Simulation summary

At the rev-vdW-DF2 level, the reaction Ir(acac)3(g) + 18 HCOOH(g) → Ir(s) + 33 CO(g) + 39/2 H2(g) + 9 H2O(g) (acac: acetylacetonate) (remark: this method missed its lab check, putting depositions too far uphill) shows an electronic contribution to the reaction energy of 38.11 eV, a free energy change of the reaction at 200 °C, 1 bar of each gas of 3.18 eV, a free energy change of the reaction at 300 °C, 1 bar of each gas of -2.85 eV and a free energy change of the reaction at 400 °C, 1 bar of each gas of -8.89 eV.

At the RPBE//rev-vdW-DF2 level, the reaction Co(tmeda)Cl2(g) → Co(s) + CH3N(CH3)CHCHN(CH3)CH3(g) + Cl2(g) + H2(g) (tmeda: tetramethylethylenediamine) (remark: this method missed its lab check, putting depositions too far uphill) shows an electronic contribution to the reaction energy of 3.19 eV, a free energy change of the reaction at 200 °C, 1 bar of each gas of 1.57 eV, a free energy change of the reaction at 300 °C, 1 bar of each gas of 1.30 eV and a free energy change of the reaction at 400 °C, 1 bar of each gas of 1.02 eV.

According to optB88-vdW//rev-vdW-DF2, the reaction 2 WOCl4(g) + 3 H2(g) → W(s) + WO2Cl2(g) + 6 HCl(g) (remark: this method missed its lab check, putting depositions too far uphill) has an electronic contribution to the reaction energy of 2.28 eV, a free energy change of the reaction at 200 °C, 1 bar of each gas of 0.76 eV, a free energy change of the reaction at 300 °C, 1 bar of each gas of 0.45 eV and a free energy change of the reaction at 400 °C, 1 bar of each gas of 0.14 eV.

According to rev-vdW-DF2, the reaction ScBr3(g) + 5/2 SiH3Cl(g) → ScSi(s) + 3/2 SiBr2(g) + 5/2 H2(g) + 5/2 HCl(g) (remark: this method missed its lab check, putting depositions too far uphill) has an electronic contribution to the reaction energy of 4.00 eV, a free energy change of the reaction at 200 °C, 1 bar of each gas of 2.24 eV, a free energy change of the reaction at 300 °C, 1 bar of each gas of 1.91 eV and a free energy change of the reaction at 400 °C, 1 bar of each gas of 1.57 eV.

At the rev-vdW-DF2 level, the reaction RuCp2(g) + 15/2 O3(g) → Ru(s) + 10 CO2(g) + 5/2 H2(g) + 5/2 H2O(g) (remark: this method missed its lab check, putting depositions too far uphill) shows an electronic contribution to the reaction energy of -56.53 eV, a free energy change of the reaction at 200 °C, 1 bar of each gas of -60.71 eV, a free energy change of the reaction at 300 °C, 1 bar of each gas of -61.57 eV and a free energy change of the reaction at 400 °C, 1 bar of each gas of -62.43 eV.